1. Si vacancy with added 4 H near the interface of SiO2 on the polar faces of 4H-SiC, 0.7 Å into the 4H-SiC from its (0001) silicon-face interface with SiO2 (interface 1): r2SCAN (remark: one site in one model; shallow levels aren't counted) stable charge state across the 4H-SiC band gap 0.00 e